DFT results

compound & symmetry & method & result \\
\hline
orthorhombic Co$_{2}$Ru$_{3}$Al$_{5}$ & No. 65 & PET-OMat-S (machine-learned potential) & polycrystalline shear modulus in the Voigt-Reuss-Hill approximation 104.5 GPa; Young's modulus E in the Hill approximation 263.9 GPa \\
cubic CSiO$_{4}$ & No. 216 & DFT-PBE & polycrystalline shear modulus in the Voigt-Reuss-Hill approximation 70.03 GPa; Young's modulus E in the Hill approximation 185.7 GPa; C$_{11}$ 234.0 GPa; C$_{12}$ 150.1 GPa; C$_{44}$ 98.72 GPa \\
trigonal Cd$_{3}$MgS$_{2}$Se$_{2}$ & No. 156 & MACE-MPA-0 (machine-learned potential) & polycrystalline shear modulus in the Voigt-Reuss-Hill approximation 15.06 GPa; Young's modulus E in the Hill approximation 40.73 GPa; C$_{11}$ 66.81 GPa; C$_{12}$ 39.22 GPa; C$_{13}$ 30.87 GPa; C$_{33}$ 77.66 GPa \\
trigonal Zn$_{3}$SeTe$_{2}$ & No. 156 & Stillinger-Weber (force field) & polycrystalline shear modulus in the Voigt-Reuss-Hill approximation 28.29 GPa; Young's modulus E in the Hill approximation 74.74 GPa; C$_{11}$ 114.7 GPa; C$_{12}$ 54.27 GPa; C$_{13}$ 45.35 GPa; C$_{33}$ 107.5 GPa \\